DFT results

BaTeSe (No. 44), (100) surface, 8.7-Å-thick slab / PET-MAD-S 1.6 (machine-learned potential) / surface energy: 0.49 J/m²
Cs2KIrF6 (Fm-3m), (110) surface, 9.6 Å film / optPBE-vdW (remark: doubtful: it includes the strain energy of another functional's geometry) / surface energy: 0.52 J/m²
bismuth triselenide (No. 167), (0001) surface, 13.0-Å-thick slab / DFT (PBEsol) / surface energy: 0.35 J/m²
Sc$_{4}$ZnC$_{2}$Bi (No. 187), (11$\bar{2}$0) surface, 8.4-Å-thick slab / DFT (r2SCAN) / surface energy: 1.24 J/m²
PdPt$_{2}$Sr$_{6}$ (No. 162), (10$\bar{1}$1) surface, 14.1-Å-thick slab / DFT (PBEsol) / surface energy: 0.56 J/m²
AlCu$_{8}$ (No. 139), (100) surface, 7.6-Å-thick slab / DFT (r2SCAN) / surface energy: 1.77 J/m²
Hg$_{2}$CdSTe$_{2}$ (No. 36), (100) surface, 13.3-Å-thick slab / Stillinger-Weber (force field) / surface energy: 0.45 J/m²
SnBaS$_{3}$ (No. 62), (010) surface, 3.9-Å-thick slab / r2SCAN+D3(BJ) / surface energy: 0.36 J/m²
AlGa$_{3}$BAs$_{5}$ (No. 8), (010) surface, 3.9-Å-thick slab / DFT (PBEsol) / surface energy: 0.57 J/m²
AuAgCs$_{2}$Cl$_{2}$Br$_{4}$ (No. 139), (100) surface, 11.3-Å-thick slab / PET-OMat-S+D3(BJ) (machine-learned potential) / surface energy: 0.21 J/m²
W$_{3}$Nb (No. 225), (110) surface, 9.0-Å-thick slab / DFT (PBEsol) / surface energy: 3.32 J/m²
MgPt2Zn2Ga2 (R-3m), (11-20) surface, 8.6 Å film / BEEF-vdW (remark: doubtful: it includes the strain energy of another functional's geometry) / surface energy: 0.95 J/m²
MgZr2N (R3m), (11-20) surface, 4.9 Å film / DFT (r2SCAN) / surface energy: 1.69 J/m²
Al$_{3}$Cu$_{2}$Ta$_{3}$ (No. 156), (11$\bar{2}$0) surface, 4.4-Å-thick slab / HISS (remark: doubtful: it includes the strain energy of another functional's geometry) / surface energy: 1.80 J/m²
discandium carbide (No. 166), (10$\bar{1}$1) surface, 14.1-Å-thick slab / DFT (r2SCAN) / surface energy: 1.64 J/m²
TaInO$_{3}$ (No. 12), (010) surface, 8.3-Å-thick slab / HISS (remark: doubtful: it includes the strain energy of another functional's geometry) / surface energy: 0.89 J/m²